## B2 CsBr
GW (G0W0 from PBE) results
calculated band gap: 6.4 eV
measured: band gap 7.3 eV

## CuPt-ordered InGaAs2 (R3m), +1.5% biaxial strain in the (0001) plane
r²SCAN+D3(BJ) results
energy relative to the unstrained cell: 4.754 meV/atom
mean in-plane stress, positive in tension: 1.989 GPa

## Sb$_2$Ga$_2$PAs$_3$ (R3m, rhombohedral)
SevenNet-0 (machine-learned potential) results
remark: without LO-TO splitting
highest zone-center phonon frequency: 266 cm⁻¹

## Ga$_3$As$_2$Sb (Cm, monoclinic)
GGA-PBE results
formation energy: -0.3 eV per atom

## WMoS2Se2 (R3m), at 1 GPa
PBE+D3(BJ) results
lowest optical phonon at the zone centre (negative if imaginary): 33.97 cm⁻¹

## Ag$_2$CuSn (Pmm2, orthorhombic), (001) biaxial strain, ε = +2%
DFT-LDA results
volume: 17 Å³ per atom

## Zn$_2$SSe (P3m1, trigonal)
HSE results
calculated smallest direct gap: 2.714 eV

## Li4SbNbO6 (C2)
PBE0@PBE results
calculated band gap: 4.3 eV

## MgCl$_2$, nanosheet
AM05 results
electron affinity: 1.9 eV

## LiCoF4 (I41/amd)
MACE-MPA-0 (machine-learned potential) results
lowest optical phonon at the zone centre (negative if imaginary): -139.5 cm⁻¹

## YPaO$_4$ (I4$_1$/amd, tetragonal)
r²SCAN results
lowest optical phonon at the zone centre (negative if imaginary): 137.6 cm⁻¹
mean electronic relative permittivity: 5.011
long-wavelength refractive index (mean over directions): 2.239
birefringence (extraordinary less ordinary index): 0.049

## NbSnS$_4$ (P$\bar{3}$m1, trigonal)
optB88-vdW results
lowest optical phonon at the zone centre (negative if imaginary): 32.21 cm⁻¹

## tetragonal PbTiO$_3$, uniaxial strain ε = +0.8% along [110]
HSE results
calculated band gap: 2.9 eV

## CdSn$_3$O$_4$ (P4mm, tetragonal)
MACE-MPA-0+D3(BJ) (machine-learned potential) results
remark: without LO-TO splitting
highest zone-center phonon frequency: 484 cm⁻¹

## alpha2-Ti$_3$Ga, uniaxial strain ε = +1.5% along [11$\bar{2}$0]
GGA-PBEsol results
lowest optical phonon at the zone centre (negative if imaginary): 130.6 cm⁻¹

## Cd6S3Se2Te (P31m), -3% uniaxial strain along [1-100]
PBE0@PBE results
calculated band gap: 1.9 eV

## Cs$_2$Ge$_2$Cl$_3$I$_3$ (P$\bar{4}$m2, tetragonal)
GGA-PBE results
remark: without LO-TO splitting
highest zone-center phonon frequency: 154 cm⁻¹

## AuSb$_3$ (I4/mmm, tetragonal)
GGA-PBEsol results
formation energy: 0.2 eV per atom

## Ru$_3$Rh (Pm$\bar{3}$m, cubic), (110) biaxial strain, ε = +2%
GGA-PBE results
remark: without LO-TO splitting
highest zone-center phonon frequency: 189 cm⁻¹

## Cs$_2$AgBiBr$_6$ double perovskite
GGA-PBEsol results
hole mass (harmonic mean over directions): 0.347 m_e

## WMo$_3$N$_4$ (P$\bar{6}$m2, hexagonal), [11$\bar{2}$0], [1$\bar{1}$00] shear strain component = +2.25%
PET-OMAD-S (machine-learned potential) results
energy relative to the unstrained cell: 2.446 meV/atom
shear stress: 3.641 GPa

## Hf$_2$Ti$_2$TaN$_5$ (R3m, rhombohedral)
GGA-PBE results
density of states within about 0.2 eV of the Fermi level: 0.361 states/eV per atom

## tetragonal GeS$_2$ (I$\bar{4}$2d, tetragonal), (110) biaxial strain, ε = -0.5%
DFT-LDA results
hole mass (harmonic mean over directions): 0.510 m_e
energy relative to the unstrained cell: 0.203 meV/atom
mean in-plane stress, positive in tension: -0.301 GPa

## Hf$_3$Nb$_2$Mo$_3$N$_8$ (Pm, monoclinic), uniaxial strain ε = +3% along [100]
PET-OMat-S (machine-learned potential) results
volume: 11 Å³ per atom